NbTiO4 in P4/mmm was studied in PBE, where its net moment equals 0.05 μB per atom.
Within PBE, rubidium trifluorocadmate in Pm-3m is found to have a volume of 18.3 Å³ per atom.
The (110) surface of IrO2 in P42/mnm (6.4 Å film) was studied in r2SCAN, where its density of states within about 0.2 eV of the Fermi level equals 0.572 states/eV per atom.
Pb2ZrRuO6 in I4/m was studied in PBEsol, where its density equals 8.976 g/cm³, its mean distance to the nearest neighbour equals 2.117 Å, its lattice constant a equals 5.663 Å, its lattice constant c equals 8.108 Å and its mean distance from Pb to its 12 nearest neighbours equals 2.849 Å.
ordered Mg0.2Zn0.8S in I-4 was studied in PBEsol, where its lattice constant a equals 8.559 Å, its lattice constant c equals 5.421 Å, its density equals 3.731 g/cm³, its mean distance to the nearest neighbour equals 2.333 Å and its shortest distance between two atoms equals 2.322 Å.
Within PBEsol, barium at the thorium position in orthorhombic ThAu in Cmcm, no. 63 (sublattice concentration 1/12) is found to have a substitution energy of 0.70 eV.
Within PBEsol, WZrSi2(0 1 0) in Pmc2_1 (14.9 Å slab) is found to have a surface energy of 2.18 J/m².
The (110) surface of In in Im-3m (10.8 Å film) was studied in PBE, where its mean distance to the nearest neighbour equals 3.230 Å, its distance between the film's outermost nuclei equals 7.884 Å and its shortest distance between two atoms equals 3.197 Å.
Within revTPSS, SnBiSbTe4 in R3m (remark: doubtful: the gap is so narrow that the bands may be inverted) is found to have a hole mass (harmonic mean over directions) of 0.072 m_e.
ScGaP2O8 in P-4 was studied in PBE (remark: doubtful: it includes the strain energy of another functional's geometry), where its energy of formation equals -2.45 eV per atom.
ordered Sc0.6In0.4N(1 0 0) in C2/m (9.2 Å slab) was studied in PBEsol, where its mean distance to the nearest neighbour equals 2.151 Å, its distance between the film's outermost nuclei equals 8.083 Å and its shortest distance between two atoms equals 2.002 Å.
Within PBE, zinc silicon nitride(11-20) in P3m1 (6.1 Å slab) is found to have an ionization potential of 5.38 eV.
The point defect Pb_Se[0] in a sheet of SnPbSSe (36-site supercell, all Δμ = 0 relative to the elemental phases) was studied in LDA, where its defect formation energy equals 2.68 eV.
Within PBEsol, Mn2ZrSnO6 in R3 (remark: not the ground state; doubtful) is found to have a hole mass (harmonic mean over directions) of 5.518 m_e.
The point defect Se_i[0] in elemental selenium in P3_121 (27-site supercell, all Δμ = 0 relative to the elemental phases) was studied in PBE+D3(BJ), where its defect formation energy equals 1.75 eV.
ordered BaMo0.5W0.5O4 in I-4 was studied in BLYP, where its volume equals 18.2 Å³ per atom.
Within r2SCAN, the point defect H_i[0] in TiTaMo2Si8 in C222 (24-atom simulation cell) is found to have a density of states within about 0.4 eV of the Fermi level of 0.338 states/eV per atom.
The point defect V_Se[0] (site 1 of 3) in diarsenic triselenide in C2/m (30-atom simulation cell) was studied in LDA, where its calculated widest gap near the Fermi level equals 0.662 eV and its calculated gap between filled and empty levels equals 0.662 eV. When undoped As2Se3 (amorphous) is measured, the optical gap is 1.7 eV (optical absorption edge).
Within LDA, the (100) surface of KLaTi2O6 in I-42m (5.5 Å film) is found to have a calculated band gap of 3.05 eV.
Within PBE, dhcp lanthanum metal(0001) (21.2 Å slab) is found to have a density of states within about 0.2 eV of the Fermi level of 1.578 states/eV per atom.
rubidium graphite in P6/mmm was studied in LDA (remark: doubtful: it includes the strain energy of another functional's geometry), where its energy of formation equals 0.06 eV per atom. In the lab, RbC8 (Fddd) shows a formation enthalpy of -48.5 kJ/mol (from graphite and excess metal).
In2NAs(1 0 0) in Pmn2_1 (5.8 Å slab) was studied in HSE06, where its calculated smallest direct gap equals 1.530 eV.
ordered InAs0.5P0.5 in Cm was studied in PET-OMat-S (machine-learned potential), where its volume equals 28.0 Å³ per atom.
ordered In0.25Sc0.5Ga0.25N in I-4m2 was studied in PET-OMAD-S (machine-learned potential), where its volume equals 11.2 Å³ per atom.